Calculated properties

According to ωB97X-D3(BJ), gaseous HfBr4 (name: hafnium tetrabromide) has a central atom–ligand distance d(Hf–Br) of 2.455 Å, a θ$_{min}$(Br–Hf–Br) of 109 deg and a largest ∠Br–Hf–Br of 110 deg.